With r²SCAN, we obtain for ordered In₀.₅Al₀.₅P₀.₇₅As₀.₂₅ (#115) a formation enthalpy of -0.53 eV/atom.
Calculations on Hg4S3Te (Pmn21) with r2SCAN+D4 yield a formation enthalpy of -0.23 eV/atom.
Calculations on CdTi₄SnC₂ (cadmium titanium tin carbide) (#187) with HSE (remark: doubtful: it includes the strain energy of another functional's geometry) yield a formation enthalpy of -0.75 eV/atom.
Calculations on Ti3MgC (Pm-3m) with HSE (remark: doubtful: it includes the strain energy of another functional's geometry) yield a formation enthalpy of -0.40 eV/atom.
With GGA-PBEsol, we obtain for ordered CuSn₀.₅Ge₀.₅P₂ (#82) a formation enthalpy of -0.03 eV/atom.
With GGA-PBEsol, we obtain for ordered Ba₁.₅Sr₀.₅GeS₄ (#6) a formation enthalpy of -1.52 eV/atom.
Calculations on ordered Mg₁.₅Cd₀.₅BeTe₃ (#8) with PET-OMat-S (machine-learned potential) yield a formation enthalpy of -0.59 eV/atom.
Calculations on the Zn-Cd compound ZnCd₂ (#225) with PET-OMat-S (machine-learned potential) yield a formation enthalpy of 0.03 eV/atom.
With RPA@r2SCAN, we obtain for the Ti-Ni-Cu compound TiNiCu (#107) a formation enthalpy of -0.30 eV/atom.
With HSE, we obtain for ordered Mg₀.₂₅Zn₀.₇₅Te₀.₇₅Se₀.₂₅ (#38) a formation enthalpy of -0.74 eV/atom.
Calculations on CdBr₃ (cadmium bromide) (#5) with WC (remark: doubtful: it includes the strain energy of another functional's geometry) yield a formation enthalpy of -0.74 eV/atom.
Calculations on RbAuS (rubidium gold sulfide) (#63) with GGA-PBEsol yield a formation enthalpy of -0.73 eV/atom.
Calculations on the W-Rh compound WRh₂ (#71) with r2SCAN+SOC yield a formation enthalpy of -0.17 eV/atom.
With GGA-PBEsol, we obtain for ordered CdS₀.₂₅Te₀.₇₅ (#156) a formation enthalpy of -0.41 eV/atom.
Calculations on the Ti-Pd-Zn-In compound TiPdZnIn (#216) with r2SCAN+D3(BJ)-ATM+SOC yield a formation enthalpy of -0.38 eV/atom.
Calculations on BaCu₂GeS₃Se (#1) with AM05 (remark: doubtful: it includes the strain energy of another functional's geometry) yield a formation enthalpy of -0.72 eV/atom.